GGA-PBEsol predicts that La3CuNi (Cmcm) has a formation energy from the elements of -0.10 eV per atom.